Simulation summary

formula  symmetry  method  remark  energy of mixing from GeO2 and VO2 in the P42/mnm structure [meV/atom]
VGeO4  I41md  PBEsol  doubtful: the cell and its end members may not have kept one structure  37.91